Nb3WMo2 (Cm), (010) surface, 9.6 Å film by optB88-vdW → work function φ 3.96 eV
SnSc₂N, (112̄0) thin film, thickness ≈ 10 Å, indices referred to the ordered cell, Y substituted for the outermost Sc by hybrid DFT (HSE06) → work function φ 2.78 eV